DFT results

the reaction cyclo[C(CH2CH)CH(O)CHCHCHCH]* + O* → cyclo[C(CHCH)CH(O)CHCHCHCH]* + OH* on Ru(10-11)
functional: rev-vdW-DF2
transition-state C–H bond length for the bond being broken: 1.51 Å
TS H···O distance (bond formation): 1.16 Å
magnitude of the TS imaginary frequency with the slab atoms held fixed: 1321 cm-1
transition-state net Bader charge of the adsorbate: -1.84 e
zero-point energy correction to the forward activation energy: -0.18 eV

reaction Rh(cod)(Cp)* → Rh(cyclo[CH2CH2CHCHCH2CHCHCH])(Cp)* + H* on Rh(111) precovered with 5.7 NH per nm², 1.57 nm² cell, cod: 1,5-cyclooctadiene
functional: rev-vdW-DF2
transition-state C–H bond length for the bond being broken: 1.55 Å
magnitude of the TS imaginary frequency with the slab atoms held fixed: 883 cm-1
transition-state net Bader charge of the adsorbate: -0.05 e
zero-point energy correction to the forward activation energy: -0.22 eV

reaction tmeda* → CH3N(CH3)CH2CHN(CH3)CH3* + H* on Ni-terminated δ-Ni2Si(100) (axes b < a < c), tmeda: tetramethylethylenediamine
functional: rev-vdW-DF2
transition-state C–H bond length for the bond being broken: 1.54 Å
magnitude of the TS imaginary frequency with the slab atoms held fixed: 838 cm-1
transition-state net Bader charge of the adsorbate: 0.13 e
zero-point energy correction to the forward activation energy: -0.21 eV

the reaction CH2CH* → CH2C* + H* on Ni/Si-terminated NiSi(010) (axes b < a < c)
functional: rev-vdW-DF2
remark: the barrier may be too low, as DFT didn't follow the whole path
transition-state C–H bond length for the bond being broken: 1.76 Å
magnitude of the TS imaginary frequency with the slab atoms held fixed: 885 cm-1
transition-state net Bader charge of the adsorbate: -1.57 e
zero-point energy correction to the forward activation energy: -0.14 eV

the reaction cyclo[CCHCHCHCH]* → cyclo[CCCHCHCH]* + H* on Al/Sc-terminated Al3Sc(111) precovered with 13.8 Al per nm², 1.16 nm² cell
functional: rev-vdW-DF2
transition-state C–H bond length for the bond being broken: 1.61 Å
magnitude of the TS imaginary frequency with the slab atoms held fixed: 959 cm-1
transition-state net Bader charge of the adsorbate: -2.36 e
zero-point energy correction to the forward activation energy: -0.20 eV

the reaction CpH* → (Cp)* + H* on Al-terminated Al3Ti(110)
functional: rev-vdW-DF2
transition-state C–H bond length for the bond being broken: 1.45 Å
magnitude of the TS imaginary frequency with the slab atoms held fixed: 1105 cm-1
transition-state net Bader charge of the adsorbate: -0.58 e
zero-point energy correction to the forward activation energy: -0.19 eV

decomposition of chemisorbed or physisorbed CH₃CH₂CH₂C to surface-bound CH₃CH₂CHC and H on Al/Ni-terminated NiAl(110)
functional: rev-vdW-DF2
transition-state C–H bond length for the bond being broken: 1.65 Å
magnitude of the TS imaginary frequency with the slab atoms held fixed: 874 cm-1
transition-state net Bader charge of the adsorbate: -1.35 e
zero-point energy correction to the forward activation energy: -0.16 eV

loss of one H atom from adsorbed HCOOH to the Mo(110) surface, leaving COOH* and H*, at a bromine precoverage of 5.3 atoms per nm², surface cell area 1.12 nm²
functional: rev-vdW-DF2
remark: the barrier may be too high, as the path starts above the reactants' lowest state; the layer rearranges into a higher form than its reference, and a lower one may exist
transition-state C–H bond length for the bond being broken: 1.49 Å
magnitude of the TS imaginary frequency with the slab atoms held fixed: 667 cm-1
transition-state net Bader charge of the adsorbate: -0.93 e
zero-point energy correction to the forward activation energy: -0.14 eV

C₂H₅ + O → C₂H₄ + OH reaction with all species adsorbed on Cu(111)
functional: rev-vdW-DF2
transition-state C–H bond length for the bond being broken: 1.28 Å
TS H···O distance (bond formation): 1.31 Å
magnitude of the TS imaginary frequency with the slab atoms held fixed: 1159 cm-1
transition-state net Bader charge of the adsorbate: -0.79 e
zero-point energy correction to the forward activation energy: -0.13 eV

the reaction CH2OH* → CHOH* + H* on Co(0001)
functional: rev-vdW-DF2
transition-state C–H bond length for the bond being broken: 1.53 Å
magnitude of the TS imaginary frequency with the slab atoms held fixed: 767 cm-1
transition-state net Bader charge of the adsorbate: -0.34 e
zero-point energy correction to the forward activation energy: -0.15 eV

the reaction C2H5* → CH3CH* + H* on Ir(111)
functional: rev-vdW-DF2
transition-state C–H bond length for the bond being broken: 1.48 Å
magnitude of the TS imaginary frequency with the slab atoms held fixed: 644 cm-1
transition-state net Bader charge of the adsorbate: -0.06 e
zero-point energy correction to the forward activation energy: -0.13 eV

reaction Cu(hfac)2* → Cu(CF3C(O)CC(CF3)O)(hfac)* + H* on Al-terminated θ-CuAl2(001) precovered with 0.5 hfac per nm², 1.83 nm² cell, hfac: hexafluoroacetylacetonate
functional: rev-vdW-DF2
remark: the surface itself rearranges
transition-state C–H bond length for the bond being broken: 1.84 Å
magnitude of the TS imaginary frequency with the slab atoms held fixed: 1316 cm-1
transition-state net Bader charge of the adsorbate: -6.01 e
zero-point energy correction to the forward activation energy: -0.25 eV